Calculated properties

Within Boltzmann equation in r2SCAN+U, MoLaO3 in No. 62 (temperature: 300) (remark: without scattering by spins) is found to have a r2SCAN+U BTE lattice thermal conductivity κ_lat at 300 K, averaged over x, y and z of 5.23 W/m·K, a lowest directional κ_L at 300 K (r2SCAN+U, phonon BTE) of 5.01 W/m·K and a κ_lat anisotropy ratio (max/min) at 300 K from BTE calculations using r2SCAN with a Hubbard U correction of 1.08.
SnCr4S8 in No. 216 (temperature: 300) was studied in Boltzmann equation in r2SCAN+U (remark: without scattering by electrons or spins), where its r2SCAN+U BTE lattice thermal conductivity κ_lat at 300 K, averaged over x, y and z equals 13.89 W/m·K, its lowest directional κ_L at 300 K (r2SCAN+U, phonon BTE) equals 13.89 W/m·K and its κ_lat anisotropy ratio (max/min) at 300 K from BTE calculations using r2SCAN with a Hubbard U correction equals 1.00.